LAK on r2SCAN geometries predicts that an O atom (bonded to 3 In and 1 Zn; 3.12 Å from the defect) at an O vacancy holding one H (charge -1; as H on metal; the missing O was bonded to 1 In and 2 Zn; nearest metals Zn at 1.9 Å, Zn at 2.2 Å, In at 2.4 Å, In at 2.8 Å and Zn at 3.1 Å) in a-InGaZnO (In:Ga:Zn = 2:1:3) (remark: such values missed their lab check; a learned potential made the glass; it may ionize in a larger cell; metals trap two of the electrons, and in HSE06 such forms are almost never as stable as charge +1) has a nuclear quadrupole coupling constant C_Q of ¹⁷O of 2.42 MHz. LAK on r2SCAN geometries predicts that an O atom (bonded to 1 Ga and 2 Zn at 1.84 to 1.95 Å) in a-InGaZnO (In:Ga:Zn = 2:2:1) (sample 5, generated by quenching, no defect introduced) (remark: such values missed their lab check; a learned potential made the glass; the sign means little, as η is near 1) has a nuclear quadrupole coupling constant C_Q of ¹⁷O of -3.31 MHz.